First-principles data

vdW-DF-cx gives a scandium dopant on a tungsten site (ScW) in wolframite-type MgWO4 (1 in 4) a calculated largest energy gap near the Fermi level of 2.770 eV and a calculated energy gap between occupied and unoccupied states of 0.093 eV. Measurements on undoped MgWO4 (wolframite, P2/c) find a band gap of 4.06 eV (direct, optical absorption).
HSE06 hybrid DFT gives monoclinic Mg2Zn3Se2Te3 (Cm) a calculated largest energy gap near the Fermi level of 1.625 eV and a calculated energy gap between occupied and unoccupied states of 1.625 eV.
HSE06 hybrid DFT predicts that Ba3SmInS6 (R-3c) (remark: doubtful) has a calculated largest energy gap near the Fermi level of 2.182 eV and a calculated energy gap between occupied and unoccupied states of 2.182 eV.
r2SCAN meta-GGA predicts that triclinic Ga6P2AsSb3 (P1) has a calculated largest energy gap near the Fermi level of 0.318 eV and a calculated energy gap between occupied and unoccupied states of 0.318 eV.